First-principles data

CsLiZn3Se4 (R3m) was studied in r²SCAN, where its mass density equals 4.89 g/cm3, its energy above the lowest-energy combination of other phases equals 73 meV per atom and its cohesive energy per atom equals 2.88 eV atom⁻¹.
monoclinic Rb4CuO4 (C2/m) was studied in r²SCAN, where its mass density equals 4.31 g/cm3, its energy above the lowest-energy combination of other phases equals 38 meV per atom and its cohesive energy per atom equals 3.13 eV atom⁻¹.
Within r²SCAN, Ru2VGa (Fm-3m) is found to have a mass density of 10.06 g/cm3, a cohesive energy per atom of 5.58 eV atom⁻¹ and a Fermi-level density of states of 0.134 per eV per atom.
trigonal Mn4NBr5 (P31m) was studied in r²SCAN+U+rVV10, where its mass density equals 4.14 g/cm3 and its energy above the lowest-energy combination of other phases equals 82 meV per atom.
Within r²SCAN, NaBa2Ca3 (P63/mmc) is found to have a mass density of 2.24 g/cm3 and a cohesive energy per atom of 1.87 eV atom⁻¹.
Within r²SCAN+U, DyYFe2O6 (Pmc21) is found to have a mass density of 6.77 g/cm3 and an energy above the lowest-energy combination of other phases of 0 meV per atom.
orthorhombic Ta3ReB4 (Immm) was studied in PBE, where its mass density equals 13.58 g/cm3, its energy above the lowest-energy combination of other phases equals 191 meV per atom, its cohesive energy per atom equals 7.67 eV atom⁻¹ and its Fermi-level density of states equals 0.31 per eV per atom.
tetragonal ZrNi4Al8 (I4/mmm) was studied in r²SCAN, where its mass density equals 5.04 g/cm3, its energy above the lowest-energy combination of other phases equals 24 meV per atom, its cohesive energy per atom equals 4.69 eV atom⁻¹ and its Fermi-level density of states equals 0.46 per eV per atom.
orthorhombic V2N (Pnnm) was studied in PBE, where its mass density equals 6.13 g/cm3, its energy above the lowest-energy combination of other phases equals 11 meV per atom, its cohesive energy per atom equals 6.31 eV atom⁻¹ and its Fermi-level density of states equals 0.64 per eV per atom. In experiments on V2N (P-31m), the density is 5.99 g/cm³.
Within r²SCAN, K2Mn2O3 (P21/c) is found to have a mass density of 3.60 g/cm3, an energy above the lowest-energy combination of other phases of 24 meV per atom and a cohesive energy per atom of 4.10 eV atom⁻¹.
SiHF3 (Pnma) was studied in r²SCAN+D4, where its mass density equals 1.94 g/cm3 and its energy above the lowest-energy combination of other phases equals -1 meV per atom.
Within r²SCAN, GdPt2Si2 (P4/nmm) is found to have a mass density of 11.57 g/cm3, an energy above the lowest-energy combination of other phases of -77 meV per atom, a cohesive energy per atom of 6.10 eV atom⁻¹ and a Fermi-level density of states of 0.44 per eV per atom.
Within PBE, β-LiAlH4 is found to have a mass density of 1.17 g/cm3, an energy above the lowest-energy combination of other phases of 22 meV per atom and a cohesive energy per atom of 2.49 eV atom⁻¹. In the lab, LiAlH4 (P21/c) shows a cohesive energy of 1472.7 kJ/mol (standard enthalpy of atomisation at 298 K). In the lab, LiAlH4 (phase not stated) shows a density of 0.917 g/cm³ (298 K, monoclinic).
Within r²SCAN, rhombohedral Lu2Ni9Zn8 (R-3m) is found to have a mass density of 9.22 g/cm3, an energy above the lowest-energy combination of other phases of 5 meV per atom, a cohesive energy per atom of 3.61 eV atom⁻¹ and a Fermi-level density of states of 0.49 per eV per atom.
PSI (P21/c) was studied in rev-vdW-DF2, where its mass density equals 3.78 g/cm3 and its energy above the lowest-energy combination of other phases equals -11 meV per atom.
Within PBE, half-Heusler ZrIrSb is found to have a mass density of 10.47 g/cm3, an energy above the lowest-energy combination of other phases of -273 meV per atom and a cohesive energy per atom of 6.36 eV atom⁻¹.
Within PBE, Heusler Ru2TiSn (Fm-3m) is found to have a mass density of 9.82 g/cm3, an energy above the lowest-energy combination of other phases of -112 meV per atom, a cohesive energy per atom of 6.04 eV atom⁻¹ and a Fermi-level density of states of 0.04 per eV per atom.
tetragonal Mn4Pt5Ga2 (P4mm) was studied in r²SCAN, where its mass density equals 12.96 g/cm3, its energy above the lowest-energy combination of other phases equals 80 meV per atom, its cohesive energy per atom equals 4.92 eV atom⁻¹ and its Fermi-level density of states equals 0.23 per eV per atom.
trigonal KFeMo2O8 (P-3m1) was studied in r²SCAN+U, where its mass density equals 3.48 g/cm3 and its energy above the lowest-energy combination of other phases equals -7 meV per atom. Experimentally, KFeMo2O8 (P-3c1) has a density of 3.36 g/cm³ (directly measured density).
Within r²SCAN+rVV10, triclinic Na3P2S6Cl (P1) is found to have a mass density of 2.07 g/cm3, an energy above the lowest-energy combination of other phases of 79 meV per atom and a cohesive energy per atom of 3.38 eV atom⁻¹.
tetragonal Y2MnO2I4 (P-4m2) was studied in r²SCAN+rVV10, where its mass density equals 5.14 g/cm3 and its cohesive energy per atom equals 4.90 eV atom⁻¹.
tetragonal Ca5Ru (I4/m) was studied in r²SCAN+rVV10, where its mass density equals 2.34 g/cm3, its energy above the lowest-energy combination of other phases equals 103 meV per atom, its cohesive energy per atom equals 2.86 eV atom⁻¹ and its Fermi-level density of states equals 0.77 per eV per atom.
Within PBE, cubic NaIn2GaF6 (Fm-3m) is found to have a mass density of 4.60 g/cm3, an energy above the lowest-energy combination of other phases of -4 meV per atom and a cohesive energy per atom of 3.82 eV atom⁻¹.
orthorhombic ZrTaN3 (Pnma) was studied in r²SCAN, where its mass density equals 9.05 g/cm3 and its cohesive energy per atom equals 7.10 eV atom⁻¹.